Simulation summary

Crystal, System, Method, Remark, ZPE correction to the diffusion activation energy [eV]
an extra N atom in amorphous W4N, mean over cells, r2SCAN meta-GGA, "not checked against measurements; the glass itself settled at a site, which makes this unsure; the glass itself settled at a saddle, which makes this unsure; exchange with the host's own atoms wasn't searched, and may be easier; a learned potential made the glass", -0.03